DFT results

Q: What does r2SCAN meta-GGA give for Cu<sub>3</sub>AsS<sub>4</sub> in P-43m (uniaxially strained by +1% along [110]) (remark: without LO-TO splitting)?
A: The highest phonon wavenumber at q = 0 (without LO–TO splitting) is 324 cm⁻¹.

Task: estimate the AM05 result for SrCaSb<sub>4</sub> in P-1 (under biaxial strain of -1% in the (001) plane).
Answer: DOS within ~0.4 eV of E<sub>F</sub> 0.315 states/eV per atom

Task: estimate the r2SCAN meta-GGA result for LiBaBi in P4/nmm.
Answer: E<sub>form</sub> -1.04 eV/atom

Q: What does optB86b-vdW give for CdCN2 in R-3m (+1.5% uniaxial strain along [11-20], other dimensions held)?
A: The calculated min. direct gap is 2.300 eV.